Simulation summary

Crystal & Space group & Case & Theory & Remark & Result \\
\hline
InMg4O48P16V3 & P-1, no. 2 & - & r2SCAN+U & - & elastic shear modulus 41 GPa; Young's modulus 101 GPa \\
Al2Bi2KN3Ti8 & P4/mmm, no. 123 & - & r²SCAN & the magnetic order is undecided & total magnetic moment per atom 0.10 μ_B/atom \\
C2TaTh(102) surface & Pnma, no. 62 & - & r²SCAN & - & ΔE_ads of undissociated N2 at the r²SCAN level -1.37 eV \\
Ca2Zr10Sb2N5 & I-4m2 & - & r²SCAN & - & D_calc 6.04 g/cm³; E_coh 6.08 eV atom⁻¹; density of states at the Fermi energy 0.47 per eV per atom \\
Cs18Br19 & P2/m & - & r²SCAN & - & D_calc 4.03 g/cm³; decomposition energy (negative if stable) 18 meV per atom; E_coh 2.97 eV atom⁻¹ \\
Cs6Pb5GaBr18 & P-1 & (-212) surface & r2SCAN+rVV10 & - & specific surface energy 0.22 J/m^2 \\
ScNbNi6 & P-6m2 & - & r²SCAN & - & total magnetic moment per atom 0.00 μ_B/atom \\
Ag2ZnSiS4 & I-4 & (211) surface & r2SCAN+rVV10 & - & specific surface energy 0.65 J/m^2 \\